First-principles data

TiSe₂ (titanium diselenide), nanosheet; LDA; density of electronic states g(E) within roughly 0.2 eV on either side of the Fermi level: 0.292 states/eV per atom; mean 2D Young's modulus: 64.31 N/m
Mo (molybdenum) [P6/mmm, No. 191]; PBE; density of electronic states g(E) within roughly 0.2 eV on either side of the Fermi level: 1.280 states/eV per atom; avg. Fermi velocity vF: 4.287 10⁵ m/s
MoCoNiSi₃ [R3m, No. 160], +0.8% (0001) biaxial strain; PBE; density of electronic states g(E) within roughly 0.2 eV on either side of the Fermi level: 0.697 states/eV per atom
ordered Sn₃P₀.₅As₁.₅ [R3̄m, No. 166], under 2 GPa; PBEsol (remark: doubtful); density of electronic states g(E) within roughly 0.2 eV on either side of the Fermi level: 0.298 states/eV per atom
ZrHfSiGe [Pmm2, No. 25]; PBE; density of electronic states g(E) within roughly 0.2 eV on either side of the Fermi level: 0.397 states/eV per atom
AgCuSe (copper silver selenide) [P4/nmm, No. 129]; vdW-DF-C09 (remark: doubtful); density of electronic states g(E) within roughly 0.2 eV on either side of the Fermi level: 0.084 states/eV per atom
TiSi (titanium monosilicide) [Cmmm, No. 65]; r2SCAN; density of electronic states g(E) within roughly 0.2 eV on either side of the Fermi level: 0.511 states/eV per atom; avg. Fermi velocity vF: 4.994 10⁵ m/s
TiNbO4 [I-4m2]; PBE; density of electronic states g(E) within roughly 0.2 eV on either side of the Fermi level: 0.563 states/eV per atom; spin polarization ratio near the Fermi energy: 61.07 %; maximum spin magnetic moment on a single atom: 0.371 μ_B
Si₃C₂ [R3m, No. 160]; GFN1-xTB (tight binding); density of electronic states g(E) within roughly 0.2 eV on either side of the Fermi level: 0.128 states/eV per atom
InGa₂SbBi₂ [P3m1, No. 156], +1.5% equibiaxial strain in (0001), other strain components zero; AM05; density of electronic states g(E) within roughly 0.2 eV on either side of the Fermi level: 0.080 states/eV per atom
PrPd2Sb2 [I4/mmm], on the lattice of PrNi2Sb2; r2SCAN; density of electronic states g(E) within roughly 0.2 eV on either side of the Fermi level: 0.844 states/eV per atom; spin polarization ratio near the Fermi energy: 64.58 %; maximum spin magnetic moment on a single atom: 2.251 μ_B
MoSiC₂ [P3m1, No. 156], under uniaxial strain of +3% in the [0001] direction; SCAN; density of electronic states g(E) within roughly 0.2 eV on either side of the Fermi level: 0.275 states/eV per atom; avg. Fermi velocity vF: 3.910 10⁵ m/s
ZrAgZnC₂ [I4̄m2, No. 119], -1.6% (001) biaxial strain; r2SCAN; density of electronic states g(E) within roughly 0.2 eV on either side of the Fermi level: 0.409 states/eV per atom; strain-induced change in total energy: 6.188 meV per atom; average in-plane stress (tensile positive): -3.369 GPa
Ba2ZrRuO6 [Fm-3m], -3% biaxial strain in the (001) plane; PBE; density of electronic states g(E) within roughly 0.2 eV on either side of the Fermi level: 0.262 states/eV per atom; spin polarization ratio near the Fermi energy: -91.48 %; maximum spin magnetic moment on a single atom: 1.381 μ_B; average in-plane stress (tensile positive): -12.08 GPa
ReSSe [P3̄m1, No. 164], same cell size and shape as WSSe; PBE+D3(BJ); density of electronic states g(E) within roughly 0.2 eV on either side of the Fermi level: 0.706 states/eV per atom
TiHf2NbSi4 [Pmmm], +1.6% biaxial strain in the (100) plane, other dimensions held; PBEsol; density of electronic states g(E) within roughly 0.2 eV on either side of the Fermi level: 0.542 states/eV per atom; strain-induced change in total energy: 7.420 meV per atom; average in-plane stress (tensile positive): 4.711 GPa